First-principles data

Calculations on CuCrTe2 in R-3m (at 2 GPa) with DFT-PBEsol yield a lattice constant a of 3.866 Å, a lattice constant c of 23.10 Å, a density of 6.179 g/cm³, a mean distance to the nearest neighbour of 2.467 Å, a shortest distance from Cu to its first shell of neighbours of 2.403 Å and a longest distance from Cu to its first shell of neighbours of 2.403 Å.

With DFT-HSE06, we obtain for HfGe₃O₈ in P-1 (ordering with P-1 symmetry, 46% of pairs unlike) a volume of 9.8 Å³ per atom.

Calculations on Cu₁₆AuAg₃Hf₄ in P-43m (pressure: 3 GPa) with TM yield a density of states within about 0.4 eV of the Fermi level of 0.438 states/eV per atom.

Calculations on NiPd₂ZrSi₄ in Pm ((100) biaxial strain, ε∥ = +2.25%, ε⊥ = 0) with DFT-PBEsol yield a density of states within about 0.2 eV of the Fermi level of 0.395 states/eV per atom, an energy relative to the unstrained cell of 14.13 meV/atom and a mean in-plane stress, positive in tension of 6.620 GPa.